Computed values

r²SCAN gives Cd₄BeSe₅ (I-4) a V/N of 26.0 Å3/atom.

r²SCAN predicts that CaCuGa₄ (Cmcm) has a V/N of 17.7 Å3/atom.